We ran PBE+U on LaNi$_2$VO$_7$ [Pmmn] and found that its ΔH$_f$ is -1.9 eV per atom.
When Mg$_2$GeSiO$_6$ [R3] (+2% biaxial strain in the (0001) plane) is calculated with DFT (PBEsol), the volume per atom is 10 Å3/atom.